Calculations on SrTiInSi<sub>2</sub> (space group #11) with r²SCAN yield a crystal density of 4.71 g/cm^3, an energy relative to competing phases of 73 meV/atom, an E<sub>coh</sub> per atom of 4.20 eV/atom and a total DOS at the Fermi energy of 0.26 per eV per atom.
With r²SCAN, we obtain for TcTe<sub>2</sub>O<sub>6</sub> (space group #100) a mean atomic volume of 15 Å³/atom.
Calculations on Ca<sub>3</sub>ScMoO<sub>6</sub> (space group #167) with HSE06 yield a theoretical E<sub>g</sub>^dir of 2.28 eV.
With the learned potential PET-MAD, at its own relaxed structure and not DFT's, we obtain for LaCuZrN<sub>2</sub> (space group #11) a mean atomic volume of the MLFF-optimized structure of 14.19 Å³/atom, an E<sub>f</sub> (MLIP energies, MLIP-relaxed geometries) of -1.351 eV/atom and a MLIP energy above competing phases (MLIP-relaxed structures) of 80 meV/atom.
Calculations on Gd<sub>2</sub>IrO<sub>5</sub> (space group #12) with r2SCAN+rVV10 yield an E<sub>f</sub> of -2.7 eV/atom.
With r²SCAN, we obtain for V<sub>3</sub>Mn<sub>2</sub>C<sub>2</sub> (space group #139) a bulk modulus of 171 GPa.
Calculations on MnTaN (space group #129) with PBEsol yield a crystal density of 12.89 g/cm^3, an energy relative to competing phases of 108 meV/atom and a total DOS at the Fermi energy of 0.93 per eV per atom.
With r2SCAN+rVV10, we obtain for GaS<sub>2</sub> (space group #9) a crystal density of 3.12 g/cm^3 and an E<sub>coh</sub> per atom of 3.59 eV/atom.
With PET-OMat, harmonic, on a structure that the potential relaxed and DFT didn't, we obtain for LaCo<sub>2</sub>As<sub>3</sub> (space group #57) a frequency of the softest zone-centre optic mode with a machine-learning interatomic potential (negative when imaginary) of 55 cm-1, a highest zone-centre mode wavenumber from an ML force field neglecting LO/TO splitting of 270 cm-1, a lowest cell-doubling zone-boundary phonon frequency (MLIP, imaginary modes shown as negative) of 30 cm-1, a largest imaginary phonon frequency from a machine-learning potential (given as negative, 0 if none) of 0 cm-1, a highest phonon wavenumber calculated with a machine-learning force field of 270 cm-1 and an average phonon frequency from a machine-learning interatomic potential of 159 cm-1.
Calculations on CaLaCuFeO<sub>5</sub> (space group #99) with r2SCAN+U yield a shear modulus G of 46 GPa and a Young modulus of 122 GPa.
With r²SCAN, we obtain for MgMnSn (space group #216) a crystal density of 4.55 g/cm^3, an energy relative to competing phases of 102 meV/atom and an E<sub>coh</sub> per atom of 2.80 eV/atom.
Calculations on CaZrAs (space group #139) with r²SCAN yield a crystal density of 4.91 g/cm^3, an E<sub>coh</sub> per atom of 4.57 eV/atom and a total DOS at the Fermi energy of 0.668 per eV per atom.
Calculations on Ni<sub>3</sub>AlSn (space group #194) with r²SCAN yield a mean atomic volume of 14 Å³/atom.
With PBEsol, we obtain for FeRhIn<sub>6</sub>(100) surface (space group #31) an E<sub>surf</sub> of 1.1 J/m^2.
Calculations on Mn<sub>2</sub>WGa(110) surface (space group #225) with r²SCAN yield an E<sub>surf</sub> of 1.9 J/m^2.
Calculations on CuCo<sub>2</sub>FeO<sub>5</sub> (space group #8) with r2SCAN+U yield a magnetic moment per atom of 0.0 Bohr magnetons per atom.